Calculated properties

According to DFT (r2SCAN), Fe2Pd3 (space group Cmcm) has a magnetization of 1.24 T and a spin polarization P at the Fermi energy of -49 %.
At the r2SCAN+U level, Cl4 Cs1 Pu1 (space group P21/c) shows a magnetization of 0.28 T.
At the DFT (r2SCAN) level, S1 Sc7 (space group Cmcm) shows a magnetization of 0.12 T and a spin polarization P at the Fermi energy of 15 %.
According to DFT (r2SCAN), Cu3 F12 La1 Rb2 (space group R-3m) has a magnetization of 0.18 T and a spin polarization P at the Fermi energy of -100 %.
According to DFT (r2SCAN), BaSr (space group P-6m2) has a magnetization of 0.004 T.
According to r2SCAN+rVV10, C12H12N8NiO (space group P-1) has a magnetization of 0.033 T.
According to DFT (r2SCAN), Bi2 Ca1 In1 O6 (space group R3) has a magnetization of 0.079 T.
At the r2SCAN+U level, F4 Li2 O1 V1 (space group Cc) shows a magnetization of 0.14 T.
According to DFT (r2SCAN), Ag1 In1 Mo2 O8 (space group C2) has a magnetization of 0.00 T.
At the DFT (r2SCAN) level, Am1 O4 Rb4 (space group C2/m) shows a magnetization of 0.30 T and a spin polarization P at the Fermi energy of 79 %.
At the r2SCAN+U level, Ac1 Np2 O8 (space group Cm) shows a magnetization of 0.066 T.
According to DFT (r2SCAN), Sc1 Si2 Y3 (space group Immm) has a magnetization of 0.12 T and a spin polarization P at the Fermi energy of 37 %.